r2SCAN+SOC run on Cs2LiMoF6 in Fm-3m finished: Mo orbital moment for magnetization along the c axis = -0.067 μB, m_orb(Mo) for M ∥ a = -0.067 μB